With DFT (r2SCAN), we obtain for C_i at the 52.2° Σ75 (3 -4 0)/(2 -11 10) asymmetric GB in RuAl (CsCl type) (ML-potential energy ranking 65 of 125 (1 = lowest energy), solute loading 0.75 atoms per nm²) (remark: not checked against measurements) a segregation energy ΔE_seg from the energetically preferred site in bulk RuAl (negative = attractive) of 0.23 eV.